DFT results

compound, symmetry, theory, remark, formation energy from the elements [eV/atom]
ordered Ge0.5Si0.5C, "P3m1, No. 156", DFT-PBEsol, -, 0.06
ordered SnSe1.5Te0.5, "P-3m1, No. 164", PBE+D3(BJ), -, -0.29
Al2SbAs, P-4m2, PET-OMat-S (machine-learned potential), -, -0.29
In2GaNSb2, Imm2, r2SCAN+rVV10, doubtful: it includes the strain energy of another functional's geometry, 0.03
TiMo3N2, "Imm2, No. 44", DFT (r2SCAN), -, -0.69
Sn2CO6, "C222, No. 21", DFT-PBEsol, -, -1.13
AgCuCl2, "R-3m, No. 166", DFT-PBEsol, -, -0.35
CuZrN2, "R-3m, No. 166", MACE-MPA-0 (machine-learned potential), -, -0.53